crystal; symmetry; case; theory; uniaxial stress σ (positive in tension) [GPa]
YbPt5; P6/mmm; +2.4% uniaxial strain along [0001]; TPSS; 7.379